First-principles data

KMn2FeO6 in P-31m by r²SCAN+U → K0 63 GPa